Calculated properties

InGa3Te4 [P3m1] / rVV10 / average DOS within approximately ±0.2 eV of the Fermi level: 0.031 states/eV per atom
Ba₃ZrTi₂O₉ [P4mm, No. 99] / rigid-ion Morse (force field) (remark: doubtful) / mean atomic volume: 13.5 Å^3/atom